crystal  symmetry  measured  theory  result
rhombohedral ScIn$_2$S$_4$  R$\bar{3}$m  -  phonons alone in r²SCAN, at 300 K  mean free path of electrons at 300 K in r2SCAN, with any correction for spin-orbit coupling 1.2 nm; phonon-limited resistivity at 300 K in r2SCAN, with any correction for spin-orbit coupling 300.47 μΩ cm
rock-salt gallium monotelluride  Fm$\bar{3}$m  -  the Boltzmann equation for a metal (on r²SCAN's electron-phonon coupling, with PBEsol's spin-orbit correction)  mean free path of electrons at 300 K in r2SCAN, with any correction for spin-orbit coupling 6.3 nm; phonon-limited resistivity at 300 K 17.70 μΩ cm; resistivity at 300 K of a square wire 8 nm wide in r2SCAN, with any correction for spin-orbit coupling 25.9 μΩ cm; Drude lifetime of the electrons at 300 K in r2SCAN, with any correction for spin-orbit coupling 4.8 fs; ratio of the highest to the lowest resistivity by direction in r2SCAN, with any correction for spin-orbit coupling 1.00; phonon-limited resistivity at 300 K along the best direction in r2SCAN, with any correction for spin-orbit coupling 17.70 μΩ cm
orthorhombic Sc$_4$Sb$_3$Se  Cmmm  -  the Boltzmann equation for a metal (on r²SCAN's electron-phonon coupling, with PBEsol's spin-orbit correction)  mean free path of electrons at 300 K in r2SCAN, with any correction for spin-orbit coupling 11.5 nm; phonon-limited resistivity at 300 K in r2SCAN, with any correction for spin-orbit coupling 22.51 μΩ cm; resistivity at 300 K of a square wire 8 nm wide in r2SCAN, with any correction for spin-orbit coupling 38.4 μΩ cm; Drude lifetime of the electrons at 300 K in r2SCAN, with any correction for spin-orbit coupling 18.2 fs; ratio of the highest to the lowest resistivity by direction in r2SCAN, with any correction for spin-orbit coupling 1.07; phonon-limited resistivity at 300 K along the best direction in r2SCAN, with any correction for spin-orbit coupling 21.59 μΩ cm
hexagonal Sc$_3$N$_2$S  P6$_3$/mmc  -  phonons alone in r²SCAN, at 300 K  mean free path of electrons at 300 K in r2SCAN, with any correction for spin-orbit coupling 12.8 nm; phonon-limited resistivity at 300 K 17.53 μΩ cm
orthorhombic Cu$_3$SI$_2$  Imm2  -  the Boltzmann equation for a metal (on r²SCAN's electron-phonon coupling, with PBEsol's spin-orbit correction)  mean free path of electrons at 300 K in r2SCAN, with any correction for spin-orbit coupling 4.1 nm; phonon-limited resistivity at 300 K 66.96 μΩ cm; resistivity at 300 K of a square wire 8 nm wide in r2SCAN, with any correction for spin-orbit coupling 79.7 μΩ cm; Drude lifetime of the electrons at 300 K in r2SCAN, with any correction for spin-orbit coupling 12.0 fs; ratio of the highest to the lowest resistivity by direction in r2SCAN, with any correction for spin-orbit coupling 1.39; phonon-limited resistivity at 300 K along the best direction in r2SCAN, with any correction for spin-orbit coupling 56.17 μΩ cm
C15 LaRh2  Fd-3m  -  phonons alone in r²SCAN, at 300 K  mean free path of electrons at 300 K in r2SCAN, with any correction for spin-orbit coupling 7.0 nm; phonon-limited resistivity at 300 K 27.37 μΩ cm
hexagonal Sc$_3$Ir$_2$In$_3$  P$\bar{6}$2m  -  the Boltzmann equation for a metal (on r²SCAN's electron-phonon coupling, with PBEsol's spin-orbit correction)  mean free path of electrons at 300 K in r2SCAN, with any correction for spin-orbit coupling 4.8 nm; phonon-limited resistivity at 300 K 33.60 μΩ cm; resistivity at 300 K of a square wire 8 nm wide in r2SCAN, with any correction for spin-orbit coupling 28.7 μΩ cm; Drude lifetime of the electrons at 300 K in r2SCAN, with any correction for spin-orbit coupling 8.3 fs; ratio of the highest to the lowest resistivity by direction in r2SCAN, with any correction for spin-orbit coupling 1.70; phonon-limited resistivity at 300 K along the best direction in r2SCAN, with any correction for spin-orbit coupling 24.41 μΩ cm
rhombohedral ScTiNi$_2$Sn$_2$  R3m  -  the Boltzmann equation for a metal (on r²SCAN's electron-phonon coupling, with PBEsol's spin-orbit correction)  mean free path of electrons at 300 K in r2SCAN, with any correction for spin-orbit coupling 5.3 nm; phonon-limited resistivity at 300 K 50.38 μΩ cm; resistivity at 300 K of a square wire 8 nm wide in r2SCAN, with any correction for spin-orbit coupling 64.5 μΩ cm; Drude lifetime of the electrons at 300 K in r2SCAN, with any correction for spin-orbit coupling 14.9 fs; ratio of the highest to the lowest resistivity by direction in r2SCAN, with any correction for spin-orbit coupling 1.61; phonon-limited resistivity at 300 K along the best direction in r2SCAN, with any correction for spin-orbit coupling 44.02 μΩ cm
rock-salt titanium(IV) carbide  Fm$\bar{3}$m  resistivity 51 μΩ cm (298 K)  phonons alone in r²SCAN, at 300 K  mean free path of electrons at 300 K in r2SCAN, with any correction for spin-orbit coupling 23.2 nm; phonon-limited resistivity at 300 K 11.70 μΩ cm
LiTi4N5  C2/m  -  phonons alone in r²SCAN, at 300 K  mean free path of electrons at 300 K in r2SCAN, with any correction for spin-orbit coupling 4.6 nm; phonon-limited resistivity at 300 K in r2SCAN, with any correction for spin-orbit coupling 31.72 μΩ cm
trigonal Hf$_2$ZrC$_3$  P$\bar{3}$m1  -  the Boltzmann equation for a metal (on r²SCAN's electron-phonon coupling, with PBEsol's spin-orbit correction)  mean free path of electrons at 300 K in r2SCAN, with any correction for spin-orbit coupling 25.0 nm; phonon-limited resistivity at 300 K in r2SCAN, with any correction for spin-orbit coupling 15.10 μΩ cm; resistivity at 300 K of a square wire 8 nm wide in r2SCAN, with any correction for spin-orbit coupling 58.0 μΩ cm; Drude lifetime of the electrons at 300 K in r2SCAN, with any correction for spin-orbit coupling 29.2 fs; ratio of the highest to the lowest resistivity by direction in r2SCAN, with any correction for spin-orbit coupling 1.00; phonon-limited resistivity at 300 K along the best direction in r2SCAN, with any correction for spin-orbit coupling 15.10 μΩ cm
tetragonal Cu$_3$AlSe$_4$  I$\bar{4}$2m  -  phonons alone in r²SCAN, at 300 K  mean free path of electrons at 300 K in r2SCAN, with any correction for spin-orbit coupling 5.5 nm; phonon-limited resistivity at 300 K in r2SCAN, with any correction for spin-orbit coupling 37.78 μΩ cm